Q: What does SevenNet-l3i5 (machine-learned potential) give for LiZn13 (space group Fm-3c)?
A: The E_f is -0.03 eV/atom.